DFT results

Within HSE06, P₂TeS₆ in R3, rhombohedral is found to have a calculated band gap of 1.99 eV.
Within r2SCAN, KIrBeH6 in P312 is found to have a calculated band gap of 2.75 eV.
Within r2SCAN, Cs₂PmTbO₄ in P2/m, monoclinic (remark: 4f levels left out) is found to have a calculated band gap of 2.97 eV.
Within GW (G₀W₀@r2SCAN), In₂Te₂Se in Cc, monoclinic is found to have a calculated band gap of 1.91 eV.
Within HSE06, LiBa₂GaSe₄ in P2₁/m, monoclinic is found to have a calculated band gap of 2.60 eV.
Within r2SCAN, CsMn(CN)₃ in Fm-3m, cubic is found to have a calculated band gap of 0.00 eV.
Within HSE06, C₂H₆N₁₀ in P-1, triclinic is found to have a calculated band gap of 5.70 eV.
Cm₅Nb₂O₁₂ in C2/m, monoclinic was studied in HSE06, where its calculated band gap equals 1.59 eV.